Computed values

Formula, Case, Functional, Remark, "Hole trapping cross-section at 300 K, direct multiphonon mechanism, trap charge +1 before capture [cm²]"
4H-SiC, "complex formed by an As substitutional on Si and interstitial H, at the k site of the Si sublattice, magnetization 0 μB (charge state +2) and 1 μB (charge state +1), metastable geometry in charge state +2", DD-r2SCAN + one-dimensional multiphonon theory with HSE06 coupling, "one charge is never the lowest (negative U); the pair isn't bound at some charges; one vibration describes it poorly; such values missed their lab check badly, and real capture can be far faster", 2.8e-19